DFT results

With HSE06-D3(BJ)//r2SCAN+rVV10, we obtain for a neutral As atom on P's site in clean cation-polar (A) InP(111)-2×2 surface (1.80 nm² surface cell) (remark: r2SCAN+rVV10 missed its lab check) a segregation energy from the sixth atomic layer to the second atomic layer (a fourfold site) (negative if favourable) of -0.08 eV, a segregation energy from the sixth atomic layer to the second atomic layer (a threefold site) (negative if favourable) of -0.22 eV and a segregation energy from the sixth atomic layer to the fourth atomic layer (negative if favourable) of -0.03 eV.
With RPBE//r2SCAN+rVV10, we obtain for a neutral B atom on Ga's site in clean GaAs(001)-β2(2×4) (2.55 nm² cell) (remark: r2SCAN+rVV10 missed its lab check) a segregation energy from the sixth atomic layer to the second atomic layer (a fourfold site) (negative if favourable) of 0.23 eV, a segregation energy from the sixth atomic layer to the second atomic layer (a threefold site) (negative if favourable) of -0.03 eV and a segregation energy from the sixth atomic layer to the fourth atomic layer (negative if favourable) of -0.11 eV.